CoFe2O4 (Fd-3m), -1% biaxial strain in the (001) plane; PBEsol; magnetic moment per atom 0.71 μ_B/atom; vs experiment: unstrained CoFe2O4 (spinel, Fd-3m): saturation moment per atom = 0.529 μB (0 K)
LuGdIn2 (Fm-3m); r2SCAN; calculated band-gap energy 0.00 eV